Simulation summary

Calculations on an unsupported (011) nanosheet comprising 8 cationic layers of orthorhombic Pca21-HfO2 (polar axis: c, adsorbed HCl: 1 per face, cell area: 37 Å²) with one-shot HSE06 on r2SCAN+rVV10 orbitals and geometries (remark: not checked against measurements; it may have no barrier to the lower form; sensitive to the arrangement of H; only metastable; the k-mesh can miss a band edge) yield an electron affinity of the P+ face measured from the bulk EC of 1.69 eV and an electron affinity of the P− face measured from the bulk EC of 4.02 eV.
With one-shot HSE06 on r2SCAN+rVV10 orbitals and geometries, we obtain for a free-standing (110) slab of monoclinic (P21/c) Hf0.5Zr0.5O2 with 6 cation layers (alternating Hf and Zr planes, bare surfaces) (remark: not checked against measurements; the k-mesh can miss a band edge) a bulk-referenced electron affinity (average of the two surfaces) of 1.35 eV.
With one-shot HSE06 on r2SCAN+rVV10 orbitals and geometries, we obtain for a free-standing (001) film of 6 cation layers cut from tetragonal (P42/nmc) ZrO2 (indexed on a 3.6 × 3.6 × 5.2 Å cell, with 2 × (O replaced by 2 F) on each face per 26 Å² cell) (remark: not checked against measurements; it may have no barrier to the lower form; only metastable; the k-mesh can miss a band edge) an electron affinity χ referenced to the bulk CBM on the side with the higher vacuum level of 3.64 eV and an electron affinity from the bulk CBM at the surface with the lower vacuum level of 3.62 eV.